DFT results

Task: estimate the r2SCAN result for Nb4SnC2P (P-6m2).
Answer: formation energy -0.73 eV/atom

Q: What does HSE06 give for the (100) surface of YCo2Ge2 (I4/mmm) (3.9 Å film)?
A: The calculated bandgap energy is 0.00 eV.

Q: What does r2SCAN give for a neutral Si vacancy (3-fold site) in TiCoScSi2 (C2/m) (supercell size: 30 atoms, reference: pure elements)?
A: The formation enthalpy is 3.54 eV.

Q: What does HSE06 give for the (001) facet of WCa2O5 (C2) (film 5.4 angstroms in thickness)?
A: The surface formation energy is 0.66 J/m².

Task: estimate the r2SCAN result for the (110) facet of Rh8W (I4/mmm) (film 11.4 angstroms in thickness).
Answer: avg. NN distance rNN 2.632 angstrom, vertical distance between the film's topmost and bottommost nuclei 9.381 angstrom and closest atom–atom distance 2.615 angstrom

Q: What does MACE-MPA-0 (machine-learned potential) give for Ti2FePtN (Cmmm)?
A: The V/N is 12.6 Å3/atom.

Task: estimate the r²SCAN+SOC result for the (101) surface of MoCuAl4 (P4/mmm) (16.9 Å film).
Answer: surface formation energy 1.42 J/m²

Q: What does PBEsol give for a (110) slab of Pt3Ba2 (slab thickness of about 7 Å)?
A: The a-axis length is 5.916 angstrom, the unit-cell edge length b is 8.470 angstrom, the avg. NN distance rNN is 2.767 angstrom and the thickness d from the bottommost to the topmost atom is 6.500 angstrom.

Q: What does optPBE-vdW give for the (100) surface of PtPd5 (C2/m) (4.5 Å film)?
A: The electronic density of states near the Fermi level (within about 0.2 eV) is 2.287 states/eV per atom.

Task: estimate the PBEsol result for W substituting for Ti (site 2 of 3) in Ga2TaTi3N2 (P3m1) (site fraction 1/12).
Answer: substitutional energy 2.20 eV

Task: estimate the r²SCAN+SOC result for Ge substituting for Si in Sc6SiS5 (C2/m) (site fraction 1/4).
Answer: electronic density of states near the Fermi level (within about 0.4 eV) 0.431 states/eV per atom

Task: estimate the r2SCAN result for MgZn2-type Cd2Ca.
Answer: a-axis length 6.048 angstrom, c-axis length 9.447 angstrom, D_calc 5.880 g/cm³, avg. NN distance rNN 3.099 angstrom and closest atom–atom distance 2.950 angstrom
Experimentally, it has a = 5.98, c = 9.64 Å (MgZn2 type (C14)).